formula; space group; system; functional; remark; result
NaAlI4; I-4; -; r2SCAN+rVV10; -; hole conductivity effective mass (directional harmonic mean) 2.232 m0
AgInGeO4; I-4; -; PBEsol; doubtful; hole conductivity effective mass (directional harmonic mean) 3.158 m0
K5Rb3Th2Se8; P1; -; PBEsol; doubtful; hole conductivity effective mass (directional harmonic mean) 1.342 m0
In2SiS3; P-1; freestanding sheet, 1 layer; r2SCAN+rVV10; -; hole conductivity effective mass (directional harmonic mean) 1.917 m0
RbKMg6Cd2P6; Fmm2; -; LDA; doubtful; hole conductivity effective mass (directional harmonic mean) 0.537 m0
Sb4S3Se3; Pmc21; -; LDA; -; hole conductivity effective mass (directional harmonic mean) 0.743 m0
LiH2N; C2/c; -; LDA; -; hole conductivity effective mass (directional harmonic mean) 1.081 m0
KRbCa2As2; P4mm; -; PBEsol; -; "hole conductivity effective mass (directional harmonic mean) 0.950 m0; median optical transition energy 3.584 eV"
Ca3PClIBr; Pmmm; -; WC; -; hole conductivity effective mass (directional harmonic mean) 0.365 m0
MgSn7O8; Amm2; -; rev-vdW-DF2; -; hole conductivity effective mass (directional harmonic mean) 2.193 m0
CdHfN2; P3m1; -; HSE06; -; hole conductivity effective mass (directional harmonic mean) 0.405 m0
Li2RaGeTe2Se2; Fmm2; -; MS0; -; hole conductivity effective mass (directional harmonic mean) 0.808 m0